transition-state theory on ωB97M-V//r²SCAN+rVV10 run on amorphous Si3N4 with 4.3 NH2 and 4.3 NH per nm², reaction C4H11O3Si* + H* → C4H10 + H2O3Si* at a full inhibitor layer of butyltrihydroxysilane (bound by Si(nBu)(OH)3 + NH2* → SiC4H11O3* + NH3; 3.4 per nm²), 1.16 nm² cell (remark: r2SCAN+rVV10 missed its lab check on layers' densities and losses; its edge-sharing tetrahedra may be unusually reactive; one patch of a glass that a learned potential made; the slab has a lower form) finished: Arrhenius Ea,fwd at 250 °C = 3.10 eV, log10 of the forward reaction rate constant in s⁻¹, T = 250 °C = -17.5, log kb (base 10, backward reaction, s⁻¹) at 250 °C = -21.8
transition-state theory on rev-vdW-DF2//r²SCAN+rVV10 run on clean W(110) surface, reaction C3H7Si* → C3H7* + Si* at a full inhibitor layer of trichloro(propyl)silane (bound by Si(nPr)Cl3 → SiC3H7* + 3 Cl*; 1.3 per nm²), surface cell area 1.48 nm² (remark: r2SCAN+rVV10 missed its lab check on layers' densities and losses) finished: Arrhenius Ea,fwd at 250 °C = 1.41 eV, log10 of the forward reaction rate constant in s⁻¹, T = 250 °C = -0.3, log10 of the forward rate per site in s⁻¹ at 250 °C, ignoring the reverse reaction = -0.3
transition-state theory on rev-vdW-DF2//r²SCAN+rVV10 run on amorphous Al2O3 surface with an OH density of 7.2 nm⁻², reaction C3H9OSi* + H* → C3H10OSi at a full inhibitor layer of hexamethyldisilazane (bound by SiMe3(NHSiMe3) + H* → SiC3H9* + SiC3H11N; 2.7 per nm²), surface cell area 1.11 nm² (remark: r2SCAN+rVV10 missed its lab check on layers' densities and losses; one patch of a glass that a learned potential made; the slab has a lower form) finished: Arrhenius Ea,fwd at 250 °C = 0.28 eV, log10 of the forward reaction rate constant in s⁻¹, T = 250 °C = 10.4, log kb (base 10, backward reaction, s⁻¹) at 250 °C = 12.4, Arrhenius-form activation energy for release of the gaseous product from the surface at 250 °C = 0.83 eV, decadic logarithm of the rate constant for release of the gaseous product from the surface in s⁻¹ at 250 °C = 10.7
transition-state theory on rev-vdW-DF2//r²SCAN+rVV10 run on amorphous HfO2 surface with an OH density of 6.7 nm⁻², reaction C4H7O2* + H* → nPrCOOH at a full inhibitor layer of butanoic acid (bound by nPrCOOH + OH* → C4H7O2* + H2O; 5.0 per nm²), surface cell area 1.19 nm² (remark: r2SCAN+rVV10 missed its lab check on layers' densities and losses; one patch of a glass that a learned potential made) finished: Arrhenius Ea,fwd at 250 °C = 1.33 eV, log10 of the forward reaction rate constant in s⁻¹, T = 250 °C = 0.6, log kb (base 10, backward reaction, s⁻¹) at 250 °C = 12.6, Arrhenius-form activation energy for release of the gaseous product from the surface at 250 °C = 0.88 eV, decadic logarithm of the rate constant for release of the gaseous product from the surface in s⁻¹ at 250 °C = 10.0
transition-state theory on HSE06-D3(BJ)//r²SCAN+rVV10 run on OH-covered Cu2O(100) (5.6 bridging OH per nm²), a model for native Cu oxide, reaction C3H9OSi* + H* → C3H10OSi at a full inhibitor layer of (dimethylamino)trimethylsilane (bound by SiMe3(NMe2) + H* → SiC3H9* + C2H7N; 2.8 per nm²), surface cell area 1.43 nm² (remark: r2SCAN+rVV10 missed its lab check on layers' densities and losses; a lower path may exist; an unconfirmed saddle; with estimated vibrations) finished: Arrhenius Ea,fwd at 250 °C = 2.27 eV, log10 of the forward reaction rate constant in s⁻¹, T = 250 °C = -8.4, log kb (base 10, backward reaction, s⁻¹) at 250 °C = 12.2
transition-state theory on r²SCAN+rVV10 run on bare Ru(0001), reaction C2H5O* → C2H4O + H* at a full inhibitor layer of ethanol (bound by EtOH → C2H5O* + ½ H2; 5.7 per nm²), 1.57 nm² cell (remark: this method missed its lab check on layers' densities and losses) finished: Arrhenius Ea,fwd at 250 °C = 0.49 eV, base-10 logarithm of the forward frequency factor in s⁻¹ at 250 °C = 13.0, log10 of the forward reaction rate constant in s⁻¹, T = 250 °C = 8.3, log kb (base 10, backward reaction, s⁻¹) at 250 °C = 7.2, Arrhenius-form activation energy for release of the gaseous product from the surface at 250 °C = 1.27 eV, log10 of the product desorption prefactor in s⁻¹ (250 °C) = 18.4
transition-state theory on rev-vdW-DF2//r²SCAN+rVV10 run on amorphous WO3 with 4.1 OH/nm² (model of the native oxide on W), reaction C2H5O* + H* → EtOH at a full inhibitor layer of ethanol (bound by EtOH + OH* → C2H5O* + H2O; 3.4 per nm²), surface cell area 1.46 nm² (remark: r2SCAN+rVV10 missed its lab check on layers' densities and losses; may be too low, as electrons probably enter the slab's coarsely sampled conduction band; one patch of a glass that a learned potential made) finished: Arrhenius Ea,fwd at 250 °C = 0.12 eV, log10 of the forward reaction rate constant in s⁻¹, T = 250 °C = 11.7, Arrhenius-form activation energy for release of the gaseous product from the surface at 250 °C = 1.67 eV, decadic logarithm of the rate constant for release of the gaseous product from the surface in s⁻¹ at 250 °C = 2.4